At the r2SCAN+rVV10 level, the coincidence interface of NiAl(110) with Al-terminated α-Al2O3(0001) (8:5 coincidence cell, rotation angle 0°, Al2O3 strained by -1.8% and -3.7%) (remark: not checked against measurements; an idealized interface; the partner is strained, as a thick film wouldn't be; a lower structure may exist; the conductor's atoms have changed the termination) shows a W_cl inside NiAl (interfacial NiAl layer stays attached) of 3.85 J/m^2.